Simulation summary

Within DFT (LDA), a sheet of ordered Hf0.5Zr0.5S2 (C2/m) (1L nanosheet) is found to have a hole conductivity effective mass (directional harmonic mean) of 0.221 m_e.